formula, space group, theory, result
Hf2TeS6, "C2/m, No. 12", r²SCAN+rVV10, energy above the hull (EAH) 71 meV per atom; E_coh per atom 4.98 eV per atom; theoretical density 5.28 g cm⁻³; E_form (SOC) -1.161 eV per atom
Sc3NiGa3, C2/m, DFT-r2SCAN, mean atomic volume 18.1 Å³ per atom
Cd4ZnSe5, "R3m, No. 160", r²SCAN+rVV10, EFG Vzz (Zn) -1.04 ×10²¹ V/m²; EFG asymmetry parameter η at the Zn site 0.00; magnitude of CQ(Zn) 3.07 MHz; highest Zn NQR frequency 0.921 MHz
Ba2RhP, "R3m, No. 160", r²SCAN+rVV10, elastic stiffness C11 58.8 GPa; elastic stiffness C12 35.3 GPa; elastic stiffness C13 3.4 GPa; elastic stiffness C33 29.5 GPa; elastic stiffness C44 0.9 GPa; elastic stiffness C14 0.5 GPa
Zr2PbC MAX phase, -, DFT-r2SCAN, EFG Vzz (C) 0.12 ×10²¹ V/m²; EFG asymmetry parameter η at the C site 0.00
AgBi, P21/m, r²SCAN+rVV10, electronic DOS at the Fermi energy 0.43 per eV per atom
MgZn3, "R-3m, No. 166", DFT-r2SCAN, real part of the dielectric function at 633 nm -24; imaginary permittivity ε″ at 633 nm 30
CsRb4CuSb2, "R-3m, No. 166", r²SCAN+rVV10, energy above the hull (EAH) 5 meV per atom; E_coh per atom 2.21 eV per atom; theoretical density 4.11 g cm⁻³; E_form (SOC) -0.484 eV per atom
BaAgS5, "C2/c, No. 15", r²SCAN+rVV10, R at λ = 450 nm 20 %; R at λ = 550 nm 17 %; R at λ = 633 nm 15 %; R at λ = 650 nm 14 %
LiAlSiO4·H2O, Pna21, DFT-r2SCAN, theoretical density 2.27 g cm⁻³
VMnRuAl, "F-43m, No. 216", DFT-r2SCAN, bulk modulus B0 161 GPa
Ag2Cu3Cl8, "C2/m, No. 12", r²SCAN+U, asymptotic Curie temperature 4.0 K
Cs2NdInCl6, "P21/c, No. 14", r²SCAN+rVV10, EFG Vzz (Cs) 2.34 ×10²¹ V/m²; EFG asymmetry parameter η at the Cs site 0.85; magnitude of CQ(Cs) 0.194 MHz; highest Cs NQR frequency 0.038 MHz; EFG Vzz (In) 1.29 ×10²¹ V/m²; EFG asymmetry parameter η at the In site 0.33
SrBiSb, "Cmcm, No. 63", r²SCAN+rVV10, ε2 at 0.5 eV excluding the intraband (Drude) term 42; ε2 at 0.75 eV excluding the intraband (Drude) term 31; ε2 at 1 eV excluding the intraband (Drude) term 26; ε2 at 1.25 eV excluding the intraband (Drude) term 19; ε2 at 1.5 eV excluding the intraband (Drude) term 15; ε2 at 2 eV excluding the intraband (Drude) term 11
cubic perovskite BaRuO3, Pm-3m, DFT-r2SCAN, shear modulus of elasticity 98.6 GPa; Young's modulus of elasticity 248 GPa; Poisson coefficient 0.26; theoretical density 7.32 g cm⁻³; bulk modulus −V(∂P/∂V) 172 GPa; universal anisotropy index A^U 0.02
K2CuP, Cmcm, r²SCAN+rVV10, E_form -0.43 eV per atom